DFT results

[HISS] near-interface C_O defect in a-Al2O3/In2O3(001) (bixbyite), 2.5 Å into the bixbyite In2O3 from interface 1 (remark: one site in one model; shallow levels aren't counted; the defect moves or rebonds away from this site; includes a wider rearrangement of the stack): stable charge with the Fermi level at the VBM of bixbyite In2O3 = 6 e, stable charge with the Fermi level at the CBM of bixbyite In2O3 = 2 e